Calculated properties

MgLu2S4 (magnesium lutetium sulfide) (space group I41/amd, No. 141), gold on the magnesium site, 1-in-4 replacement by HSEsol (remark: doubtful) → net spin moment of the cell 1 μB
InGa2As3 (space group P3m1), Sn substituting for As (site 5 of 6), 1 in 18 by GGA-PBE (remark: doubtful: the moment doesn't fit the electron count, so bands are partly filled on this k-mesh) → net spin moment of the cell 0.771 μB, largest spin moment on one atom 0.132 μB